Computed values

formula  symmetry  functional  calculated bandgap energy [eV]
potassium sulfide  #189  HSE06 hybrid DFT  3.13
CdCuGeO4  #91  HSE06 hybrid DFT  2.73